DFT results

Calculations on an Al atom (bonded to 6 O at 1.85 to 2.13 Å; 1.3 Å into the amorphous Al2O3 from the interface) in a stack of all-amorphous Al2O3-on-SiO2 stack with HSE06 ΔSCF (remark: atoms' shifts narrowly missed their lab check; one small model of the interface; the frozen core made Al's shifts 12% off in test molecules) yield an Al 2p binding energy shift relative to the average inside the amorphous Al2O3 of 0.47 eV. Calculations on an Al atom (bonded to 3 O at 1.81 to 2.02 Å and 1 W at 2.69 Å; 2.6 Å into the amorphous Al2O3 from the electrode's outer plane) in a stack of metal-insulator-metal structure with W(110) electrodes and an amorphous Al2O3 dielectric with r²SCAN ΔSCF (remark: atoms' shifts narrowly missed their lab check; one small model of the interface; the stack has a lower, rebuilt form; the shift's zero is unsure by a few tenths of an eV; the frozen core made Al's shifts 12% off in test molecules) yield an EB − ⟨EB⟩ for Al 2p (average taken in amorphous Al2O3, 3–5.5 Å from the metal) of -1.62 eV. With r²SCAN ΔSCF, we obtain for a Br_O center in sapphire (alumina) (charge +1, atom: Al with 5 O at 1.75 to 2.10 Å and 1 Br at 2.31 Å, 2.3 Å from the defect) (remark: such values missed their lab check, which had only other elements) a change in aluminum 2p binding energy from its perfect-crystal value of 0.59 eV, an initial-state component of the aluminum 2p XPS chemical shift, referenced to the defect-free host of 0.73 eV and a final-state term of the Al 2p CLS (referenced to the defect-free bulk) of -0.14 eV. With PBEsol ΔSCF on r²SCAN geometries, we obtain for B_Al–V_N in w-aluminum nitride (charge -1, atom: Al with 3 N at 1.92 to 2.06 Å and 1 B at 2.30 Å, 1.7 Å from the defect) (remark: such values missed their lab check, which had only other elements) a change in aluminum 2p binding energy from its perfect-crystal value of -0.82 eV. With HSE06 ΔSCF on r²SCAN geometries, we obtain for V_Al–V_O in rhombohedral lanthanum aluminate (charge -1, atom: Al with 5 O at 1.77 to 1.87 Å, 2.1 Å from the defect) (remark: such values missed their lab check, which had only other elements) a change in aluminum 2p binding energy from its perfect-crystal value of 0.16 eV. Calculations on Al_Si–Si_N in β-silicon nitride (charge +2, on the N site with 3 Si at 1.73 Å, atom: Al with 4 N at 1.80 to 2.07 Å, part of the defect) with r²SCAN ΔSCF (remark: such values missed their lab check, which had only other elements) yield an Al 2p core-level shift with respect to Al_Si in the -1 charge state of 3.14 eV, an initial-state contribution to the Al 2p core-level shift relative to substitutional Al on the Si site in charge state -1 of 3.34 eV and a final-state component of the Al 2p CLS (vs. Al_Si with q = -1) of -0.20 eV. Calculations on an Al atom (bonded to 4 O at 1.74 to 1.79 Å; 2.2 Å from the defect's centre; 4.8 Å into the amorphous Al2O3 from the interface at the Ga face (0001) of Al0.25Ga0.75N) at an O vacancy (charge +2; 3.9 Å into the amorphous Al2O3 from the interface at the N face (000-1) of Al0.25Ga0.75N) in a stack of Al2O3/Al0.25Ga0.75N(0001) stack with PBEsol ΔSCF on HSE06 geometries (remark: atoms' shifts narrowly missed their lab check; one small model of the interface; the glass has partly ordered; includes a wider rearrangement of the stack; atoms move off their sites; the frozen core made Al's shifts 12% off in test molecules) yield a ΔBE (Al 2p, same atom, with defect minus without) of 0.84 eV, an Al 2p core-level shift in the initial-state approximation, with respect to the same atom in the absence of the defect of 0.78 eV and a final-state contribution to the Al 2p core-level shift relative to the same atom without the defect of 0.06 eV. With r²SCAN ΔSCF on HSE06 geometries, we obtain for an Al atom (bonded to 4 O at 1.82 to 2.05 Å; 1.8 Å from the defect's centre; 0.1 Å into the amorphous Al2O3 from the interface) at an O vacancy (charge 0; 0.6 Å into the amorphous ZrO2 from the interface) in a stack of amorphous ZrO2 on amorphous Al2O3 (remark: atoms' shifts narrowly missed their lab check; one small model of the interface; the frozen core made Al's shifts 12% off in test molecules) a ΔBE (Al 2p, same atom, with defect minus without) of -0.76 eV.